Formula	Symmetry	System	Functional	Remark	Result
baddeleyite-type HfO2	-	interstitial nitrogen atom, charge +2, C1 symmetry, local vibrational mode: the 2nd highest of 2, an asymmetric O-N-O stretch	HSE06 at r2SCAN's lattice	its lab check passed, but had no case like this	harmonic frequency 1031 cm^-1
amorphous WO3 with 4.1 OH per nm² (a model of tungsten's native oxide)	-	reaction Hf(MeCp)2Me2 → Hf(MeCp)2Me* + Me* (Hf(MeCp)2Me2 = dimethylbis(methylcyclopentadienyl)hafnium), 1.46 nm² cell	r2SCAN+rVV10	one patch of a glass that a learned potential made	Bader partial charge on the reacting W atom in the transition-state structure 3.00 e; Bader partial charge on the reacting O atom in the transition-state structure -1.01 e; Bader partial charge on the reacting Hf atom in the transition-state structure 2.21 e; Bader partial charge on the reacting C atom in the transition-state structure -0.47 e
HfSiO4	I41/amd	N on O's site next to interstitial H, charge -1, spin 1/2, about C1 symmetry, nucleus: H with 1 N at 1.03 Å and 1 Hf at 2.39 Å, part of the defect, 2.98 Å from the atom with the most spin	DD-PBE0 on HSE06 geometries	this charge is never the stable one	isotropic ¹H HFCC a_iso 1.65 MHz; ¹H anisotropic hyperfine constant b (A∥ = a + 2b) 3.36 MHz; Voronoi atomic spin population ρ 0.013 electrons
a-InGaZnO4 obtained at a quenching rate of 270 K ps⁻¹	-	O atom (bonded to 3 In and 1 Zn; 2.72 Å from the defect) at an O vacancy holding one H (charge +1; as H on metal; the missing O was bonded to 2 In and 2 Zn; nearest metals Zn at 2.0 Å, Zn at 2.0 Å, In at 2.1 Å, Zn at 3.2 Å and Ga at 3.3 Å)	r²SCAN	not checked against measurements; a learned potential made the glass; includes a lasting rearrangement of the glass; without the cell's charged background, about 0.2 eV higher per unit of positive charge; with the core hole its sign may differ	O 1s binding energy shift in the initial-state approximation, relative to the O mean in the pristine film 0.39 eV; initial-state O 1s core-level binding energy shift relative to the same atom in the defect-free structure 0.10 eV
the gas-phase ion-pair formation e⁻ + SnBr2I → SnBr2⁺ + I⁻ + e⁻	-	-	CCSD(T)//ωB97X-D3(BJ)	not checked against measurements	thermochemical reaction threshold ΔE(0 K) 7.37 eV
Sc_W defect in a free-standing 2H-WS2 monolayer	-	-	rev-vdW-DF2	such values missed their lab check	(−/2−) defect level above the top of the valence band 1.91 eV; (−/2−) defect level below the bottom of the conduction band -0.04 eV; vacuum-referenced (-1/-2) charge transition level -4.02 eV
clean germanium-terminated silicon (001) surface, 2×1	-	reaction In (adatom) + Ge (top layer) → In (top layer) + Ge (adatom) (an adatom's exchange into the top layer), lateral cell area of 2.36 nm²	transition-state theory on RPBE//r2SCAN+rVV10	not checked against measurements; its electronic state is in doubt	log10 k (k in s⁻¹) at 400 °C 2.2; log10 k (k in s⁻¹) at 600 °C 4.6; log10 k (k in s⁻¹) at 800 °C 6.1; log10 k (k in s⁻¹) at 1000 °C 7.2
Ru(0001) (clean surface)	-	reaction MoCl5 → MoCl4* + Cl* at a full inhibitor layer of ethanol (bound by EtOH → C2H5O* + ½ H2; 5.7 per nm²), less one molecule per cell,, 1.57 nm² supercell, gas pressure 10 Pa	transition-state theory on optB88-vdW//r2SCAN+rVV10	not checked against measurements; an unconfirmed saddle; the inhibitors move aside, over an unknown barrier; with estimated vibrations	Arrhenius Ea of the reaction from the adsorbed state at 400 °C 0.60 eV; log10 of the rate constant from the adsorbed state in s⁻¹ at 400 °C 8.7; log10 of the reverse rate constant in s⁻¹ at 400 °C 12.5; log10 of the gross forward rate per site in s⁻¹ at 400 °C, not corrected for the reverse reaction 4.1
Ce-doped o-HfO2 (Pca2₁) at 12.5% of the cation sites, with the dopants layered in successive adjacent cation planes perpendicular to a	-	homogeneous switching, Pca2_1 → Pbcm → Pca2_1 with O crossing the cation planes, stress-free Hf28Ce4O64 cell	r2SCAN+rVV10	this method missed its lab check; real films switch at far lower fields	intrinsic switching field from the maximum slope of the energy path, forward 15.8 MV/cm; Ec,int from the path's maximum slope, backward direction 15.7 MV/cm
(100)-oriented Cu2O carrying 5.6 OH/nm² in bridge sites (simulating copper's native oxide) relative to an amorphous TiO2 substrate carrying 4.1 OH/nm²	-	initial uptake of TiCl4 with no inhibitor, p_precursor = 10 Pa	transition-state theory on r2SCAN+rVV10 (no better than guessing on published processes)	this method missed its lab check on sticking probabilities; first steps on ideal surfaces, not a film's selectivity; one patch of a glass that a learned potential made; this approach missed its lab check on selectivity; uptake on TiO2 may be too high	log10 of the uptake rate ratio, surface-oxidized Cu versus TiO2, 150 °C 0.0; log10 of the uptake rate ratio, surface-oxidized Cu versus TiO2, 250 °C 0.0; log10 of the uptake rate ratio, surface-oxidized Cu versus TiO2, 350 °C 0.0
intermediate in the gas-phase ligand-exchange reaction WCl6 + BH3 → WHCl5 + BH2Cl	-	singlet, with both the reactant and the product bonds	PBE0-D3(BJ)//ωB97X-D3(BJ)	not checked against measurements	enthalpy at 298 K with respect to the infinitely separated reactants -59.0 kJ/mol
sinoite (N2OSi2)	-	copper replacing silicon, spin-1/2 center with charge -2 and roughly C1 symmetry	PBEsol on HSE06 geometries	-	combined contribution of all copper atoms to the net spin magnetisation 0.58 electrons; combined contribution of all nitrogen atoms to the net spin magnetisation 0.29 electrons; combined contribution of all oxygen atoms to the net spin magnetisation 0.10 electrons; combined contribution of all silicon atoms to the net spin magnetisation 0.03 electrons
Ge-doped InGaZnO4 (R3m, 11.1% of Zn sites substituted, 1.4×10²¹ cm⁻³)	-	ordered uncharged dopants in a crystal with separate gallium and zinc layers, r2SCAN-optimized lattice of the undoped material, spin-orbit effects ignored	LAK on r2SCAN geometries	the same calculation in HSE06 missed its lab check	calculated bandgap shift upon doping, measured between the host-like band edges -0.004 eV
amorphous phase of In-Ga-Zn-O with 5:1:3 cation stoichiometry	-	Ga atom (bonded to 4 O; 3.48 Å from the defect) at an O vacancy holding one H (charge -1; as H on metal; the missing O was bonded to 1 Ga and 2 Zn; nearest metals Zn at 2.0 Å, Zn at 2.0 Å, Ga at 2.1 Å, In at 2.6 Å and Ga at 3.3 Å)	HSE06 on r2SCAN geometries	such values missed their lab check; a learned potential made the glass; metals trap two of the electrons, and in HSE06 such forms are almost never as stable as charge +1	nuclear quadrupole coupling constant C_Q of ⁷¹Ga 17.7 MHz
clean Ge0.875Sn0.125(001)-2×1, strained to the lattice of Ge (−1.9%)	-	reaction GeH4(g) → GeH3* + H* (dissociative adsorption) at the two atoms of one dimer (bare Ge and bare Ge), 2.56 nm² cell	HSE06-D3(BJ)//r2SCAN+rVV10	r2SCAN+rVV10 missed its lab check on barriers; one random arrangement of the alloy	forward reaction barrier from the adsorbed state 0.71 eV; transition-state energy relative to the separated reactants 0.23 eV; barrier for the reverse reaction 1.93 eV; overall activation energy, largest rise from any state to a later one 0.71 eV
Si_W substitutional defect at the coincidence-site interface of tetragonal-phase WSi2(110) and Ti-terminated TiN(111)	-	1 antisite/0.71 nm², 4:9 surface-cell match, twist angle 0.2°, strain in TiN of 1.2% and 0.4%	PBEsol	the same calculation in r2SCAN missed its lab check; an idealized interface, with no sites tried inside the TiN; the conductor would break within itself first	ΔW_sep per antisite (Rice–Wang), antisite on the WSi2 fracture surface, negative if embrittling -0.72 eV